Formula; Space group; Case; Functional; Remark; Result
SiOCH-like methylated a-SiO₂ (2.8 Si-CH₃/nm², 1.4 OH/nm²) after MoOCl₄ has reacted with surface O-H to give surface O-MoOCl₃ and release HCl; -; reaction MoOCl3* + H2 → MoHOCl2* + HCl, 1.45 nm² slab cell, gas phase at 10 Pa; transition-state theory on r2SCAN+rVV10; "not checked against measurements; one patch of a glass that a learned potential made; the reference surface relaxed to a lower form; the slab may have a lower form"; "Arrhenius activation energy referenced to the adsorbed state at 250 °C 1.16 eV; lg(A/s⁻¹) for the forward reaction of the adsorbed reactant, T = 250 °C 9.9; log10 k_fwd (k_fwd in s⁻¹, adsorbed reactant) at 250 °C -1.3; log10 of the rate constant of the reverse reaction in s⁻¹ at 250 °C 6.9; activation energy from the local Arrhenius slope for gaseous product desorption at 250 °C 0.15 eV; lg(A/s⁻¹), desorption of the gaseous product, T = 250 °C 14.2"
clean W(110) vs. amorphous Al₂O₃ with 7.2 OH/nm²; -; "initial uptake of tetrakis(dimethylamido)hafnium after the inhibitor acetic acid (100 Pa; a layer with a one-molecule gap in each cell wherever it stays), under 10 Pa of precursor"; transition-state theory on rev-vdW-DF2//r2SCAN+rVV10 (no better than guessing on published processes); "this method missed its lab check on sticking probabilities; first steps on ideal surfaces, not a film's selectivity; one patch of a glass that a learned potential made; the slab has a lower form; this approach missed its lab check on selectivity; uptake on Al2O3 may be too low; uptake on W(110) is rough"; "log10 of the uptake selectivity for W(110) over Al₂O₃ (ratio of rates) at 150 °C -9.7; log10 of the uptake selectivity for W(110) over Al₂O₃ (ratio of rates) at 250 °C -7.9"
fragmentation of an isolated Ge₂H₆ molecule into GeH₃⁻ and GeH₃ upon electron attachment; -; -; PBE0-D3(BJ)//ωB97X-D3(BJ); not checked against measurements; minimum energy thermochemically required for the reaction at 0 K 1.36 eV
interstitial H in amorphous In-Ga-Zn oxide (In:Ga:Zn = 1:2:1); -; -; HSE06 (relaxed in HSE06); "a learned potential made the glass; not checked against measurements; some of its traps are shallow in r2SCAN, and may ionise in a larger cell"; site-to-site standard deviation of the energy difference between the OH configuration with two adjacent trapped electrons and the hydride configuration (q = -1) 0.33 eV
dissociative electron attachment to gas-phase IrOBr₂ yielding Br⁻ and IrOBr; -; -; CCSD(T)//ωB97X-D3(BJ); "not checked against measurements; some of this molecule's thresholds have a large triples correction; spin-contaminated"; minimum energy thermochemically required for the reaction at 0 K -0.84 eV
4H-SiC; P63mc; vacancy of Si, on the quasi-cubic site of Si, net spin 3 μB at charge -1 and 2 μB at charge -2, in a metastable form at charge -1; HISS; -; "ΔQ (-1/-2) 0.81 amu^½ Å; max. atomic displacement, -1/-2 0.06 angstrom"
monoclinic HfO2; P21/c; C on O's site next to F on O's site, charge +2, at a 3-fold site of O, C1 symmetry, atom: the defect's F, with 3 Hf and 4 O as neighbours; r2SCAN meta-GGA; -; "largest eigenvalue of the on-site force-constant matrix (all other atoms held fixed) 13.9 eV/Å²; on-site IFC (intermediate axis, other atoms fixed) 9.39 eV/Å²; on-site force constant along the softest direction (all other atoms fixed) 3.82 eV/Å²"
a Si dangling bond (backed by three C) near the interface of SiO2 on the polar faces of 4H-SiC; -; 0.8 Å into the 4H-SiC from interface 1, the Si face, (0001), of 4H-SiC against SiO2, total charge 0, reaction: Si-H + NH3 → Si-NH2 + H2; r2SCAN+rVV10; "one path at one site in one model; the bonds that change differ from those named; not checked against measurements"; "initial-state energy relative to the isolated neutral passivated site and gas-phase NH₃ -0.02 eV; final-state energy minus the summed energies of the separate neutral passivated site and gas-phase NH₃ molecule 0.08 eV"
InGaZnO₄ with an amorphous structure; -; "O atom (of a hydroxyl; neighbours Ga at 1.95 Å (which has 4 O), Ga at 2.07 Å (5 O), In at 2.53 Å (6 O); H at 0.981 Å; 0.98 Å from the defect) at interstitial H (charge -1; as a hydroxyl; nearest metals Ga at 2.5 Å, Ga at 2.5 Å, Zn at 2.6 Å, Zn at 3.0 Å and In at 3.3 Å)"; r2SCAN meta-GGA; "not checked against measurements; a learned potential made the glass; it may ionize in a larger cell; metals trap two of the electrons, and in HSE06 such forms are almost never as stable as charge +1; includes a lasting rearrangement of the glass; without the cell's charged background, about 0.2 eV higher per unit of positive charge; with the core hole its sign may differ"; "O 1s XPS binding energy shift (initial-state approximation) referenced to the mean of all O sites in the defect-free film 0.84 eV; initial-state O 1s core-level binding energy shift relative to the same atom in the defect-free structure 0.56 eV"
interfacial Ti in the Cu(111)/N-TiN(111) coincidence interface (N-terminated TiN); -; A = 0.66 nm² per solute, coincidence lattice of 4:3 surface meshes, azimuthal rotation 30°, TiN strained by -2.4% and -2.4%; DFT (PBEsol); "the same calculation in r2SCAN missed its lab check; an idealized interface, with no sites tried inside the TiN; the two sides sheared, so it depends on the coverage"; Rice-Wang change in cleavage work per impurity atom (negative when embrittling), impurity left on the TiN side of the cleaved interface -1.81 eV
the gas-phase reaction GaEt3(OH2) → GaEt3 + H2O; -; -; ωB97M-V//PBE0-D3(BJ); this method missed its lab check; "enthalpy of bond dissociation at 298 K 38.4 kJ/mol; ΔG (298 K, 1 bar) -1 kJ/mol; ΔG (500 K, 1 bar) -27 kJ/mol; ΔG (700 K, 1 bar) -52 kJ/mol"
elementary step *EtCp + *O → *cyclo[C(CHCH₃)CHCHCHCH] + *OH over Mo(110); -; -; r2SCAN+rVV10//rev-vdW-DF2; not checked against measurements; reaction energy E_rxn, non-interacting separate adsorbates 0.39 eV
SiI₄(ads) on NiSi(111) with Ni/Si termination; -; -; rev-vdW-DF2; some starts fell apart, so it may be short-lived; "nearest-neighbour I_ads–Si_surf distance 2.99 angstrom; d_max(I-Si) within the adsorbate 2.54 angstrom"
the aqueous cleavage of the Si-N bond of Si(CH2SiH3)(OH)2-NHSiH3 (a cluster model of SiCN) by F⁻; -; 3 further explicit waters, etchant at 1 mol/L, associative path; PBE0-D3(BJ)/SMD//B3LYP-D4; this method missed its lab check; "reactant-complex free energy at 25 °C, referenced to the free reactants 15.6 kJ/mol; Gibbs free energy of the first transition state (Si-F bond formation) relative to the separated reactants at 25 °C 54.9 kJ/mol; free energy of intermediate 1 (adduct) at 25 °C with respect to the separated reactants 46.1 kJ/mol; free energy of the hydrogen-transfer transition state TS2 with respect to the isolated reactants at 25 °C 77.0 kJ/mol; G(INT2, adduct) − G(separated reactants) at 25 °C 66.6 kJ/mol; G(product complex) − G(separated reactants) at 25 °C 3.7 kJ/mol"
Σ51 (117)[1-10] symmetric tilt grain boundary in rock-salt TiN; -; -; r2SCAN meta-GGA; not checked against measurements; "ideal fracture energy referenced to plain, relaxed crystal surfaces 1.64 J/m^2; ideal brittle fracture energy of the perfect lattice on the GB planes 4.05 J/m^2"
one Y atom on free-standing monolayer 1T-PtSe2 with one Se vacancy in the upper face; -; -; rev-vdW-DF2 on r2SCAN+rVV10 geometries; "not checked against measurements; from below, a trap on the path costs more to leave; leaving the opening costs more"; "out-of-plane diffusion barrier across the sheet from the top side, from the landing site 1.65 eV; Ea for penetration of the sheet from below, from the landing site 0.34 eV"
isolated Zn atom on substrate-free 1H-MoSe₂ single layer with two side-by-side through-thickness Se divacancies; -; saddle-point geometry for through-sheet diffusion; r2SCAN+rVV10; -; "vertical distance from the sheet midplane 0.00 angstrom; net atomic charge of Zn from Bader analysis 0.23 e; Hirshfeld magnetic moment of Zn 0.13 μB; total magnetic moment 2 μB; shortest Zn-Mo distance 2.42 angstrom; E_def of the sheet 0.58 eV"
TS for the homogeneous vapor-phase exchange of ligands that converts SiHCl₃ and TiCl₄ into SiCl₄ and TiHCl₃; -; S = 0 pathway; ωB97X-D3(BJ); -; "interatomic distance R(Ti-H) of the incipient bond 1.84 angstrom; Mayer bond order of the forming Ti-H bond 0.38"
amorphous InGaZnO_x (In/Ga/Zn molar ratio 4/2/3); -; "H atom (of a hydroxyl; nearest O at 0.977 and 2.10 Å; its O has In at 2.17 Å (which has 5 O), In at 2.32 Å (6 O), In at 2.43 Å (5 O)) at an O vacancy holding two H (charge +2; as one H on metal and a hydroxyl; the missing O was bonded to 3 In; nearest metals In at 2.1 Å, In at 2.5 Å, Zn at 2.8 Å, In at 2.9 Å and Zn at 3.4 Å)"; r2SCAN meta-GGA; "such values missed their lab check, which had only other elements; a learned potential made the glass"; "²H NMR quadrupolar coupling parameter C_Q 0.263 MHz; asymmetry parameter η of the electric field gradient tensor 0.03"
gaseous PhSH⁺; -; doublet, cation of: benzenethiol; ωB97X-D3(BJ); -; "Hirshfeld charge of the SH group 0.41 e; q_Hirshfeld of the C atom not bonded to H 0.03 e; least positive Hirshfeld (stockholder) charge carried by any one CH group 0.09 e; most positive Hirshfeld charge on a single CH group 0.16 e; spin population (Hirshfeld) of the SH moiety 0.42; Hirshfeld atomic spin population of the C with no bonded H neighbors 0.13"
Na–Ga pair (neutral atoms, isolated); -; zero of energy at infinitely separated atoms, lowest electronic state obtained; scalar-relativistic ωB97M-V; not checked against measurements; "pair potential V(r) at r = 0.15 Å 11354.8 eV; pair potential V(r) at r = 0.2 Å 6528.7 eV; pair potential V(r) at r = 0.25 Å 4171.7 eV; pair potential V(r) at r = 0.3 Å 2734.3 eV; pair potential V(r) at r = 0.35 Å 1848.7 eV; pair potential V(r) at r = 0.4 Å 1291.3 eV"
pair of neutral Ni atoms in vacuum; -; zero of energy at infinitely separated atoms, lowest electronic state obtained; scalar-relativistic PBE0; not checked against measurements; "pair potential V(r) at r = 0.6 Å 624.3 eV; pair potential V(r) at r = 0.7 Å 353.8 eV; pair potential V(r) at r = 0.8 Å 212.1 eV; pair potential V(r) at r = 0.9 Å 126.6 eV; pair potential V(r) at r = 1 Å 75.43 eV; pair potential V(r) at r = 1.1 Å 44.81 eV"
H₂O adsorbed on hydroxylated wurtzite ZnO(0001) with 5.6 bridging OH per nm²; -; adsorbed without dissociation, 0.92/nm²; RPA@PBEsol//r2SCAN+rVV10; "not checked against measurements; the slab has an unscreened polarization field; a bond of the surface opens"; adsorption energy (negative if bound) -0.94 eV
hexagonal InN; P6₃mc; perfect basal screw dislocation, Burgers vector 1/3⟨11-20⟩, line along ⟨11-20⟩, core structure: glide set, reconstructed with a double period, dipole array with cores 17 Å apart; r2SCAN meta-GGA; "not checked against measurements; a filled level lies in the conduction band, which a lone core would probably empty"; "E_core (rc = b) 0.685 eV/Å; dislocation line energy (core + elastic) 1.028 eV/Å"
gas-phase AlCl(SH) fragmentation yielding AlCl and SH; -; -; CCSD(T)//ωB97X-D3(BJ); not checked against measurements; bond strength (BDE, 0 K) 1.98 eV
zinc-blende GaAs; F-43m; Zn migration by the interstitial mechanism, path: the lowest for long-range travel, charge +2; r2SCAN meta-GGA; this method missed its lab check; "migration volume (positive if pressure raises the barrier) -1.0 Å3; ∂Em/∂ε_biax in the (001) plane, tensile strain positive 5 meV/%; smallest signed change in migration barrier per unit tensile strain over all orientations, uniaxial stress along [110] -3 meV/%; highest change in migration barrier per unit tensile strain over all orientations, uniaxial stress along [110] 8 meV/%"
an isolated pair of neutral Ar and K atoms; -; lowest electronic state found, spin-unrestricted; scalar-relativistic r2SCAN; -; "total spin squared ⟨S²⟩ at an interatomic distance of 2.8 Å 0.75; total spin squared ⟨S²⟩ at an interatomic distance of 3 Å 0.75; total spin squared ⟨S²⟩ at an interatomic distance of 3.25 Å 0.75; total spin squared ⟨S²⟩ at an interatomic distance of 3.5 Å 0.75"
hydroxylated m-ZrO₂(1̄11) with 4.5 × 10¹⁴ bridging OH/cm²; -; reaction Mo(CO)6 → Mo(CO)5* + CO, 1.33 nm² slab cell, gas phase at 10 Pa; transition-state theory on r2SCAN+rVV10; this method missed its lab check on sticking probabilities; "Arrhenius activation energy referenced to the adsorbed state at 250 °C 1.01 eV; lg(A/s⁻¹) for the forward reaction of the adsorbed reactant, T = 250 °C 12.6; log10 k_fwd (k_fwd in s⁻¹, adsorbed reactant) at 250 °C 2.9; log10 of the rate constant of the reverse reaction in s⁻¹ at 250 °C 6.5; log10 of the reactive sticking probability at 250 °C -8.3"
gas-phase dissociative electron attachment e⁻ + Nb(NEt2)3 → Nb(NEt2)2⁻ + NEt2; -; -; PBE0-D3(BJ)//ωB97X-D3(BJ); not checked against measurements; minimum energy thermochemically required for the reaction at 0 K 3.01 eV
gas-phase dissociation BHMe2 → BMe2 + H; -; -; B2GP-PLYP-D3(BJ)//ωB97X-D3(BJ); not checked against measurements; bond strength (BDE, 0 K) 4.34 eV
gas-phase reaction Hf(MeCp)2Me(OMe) + H2O → Hf(MeCp)Me(OH)(OMe) + MeCpH; -; -; r2SCAN-D4//PBE0-D3(BJ); "not checked against measurements; the barrier from the reactants' complex may be much higher"; ΔH‡ (298 K), one step, relative to separated reactants 56.7 kJ/mol
dissociative electron attachment to gas-phase TeHBr yielding Br⁻ and TeH; -; -; CCSD(T)//ωB97X-D3(BJ); not checked against measurements; minimum energy thermochemically required for the reaction at 0 K -1.28 eV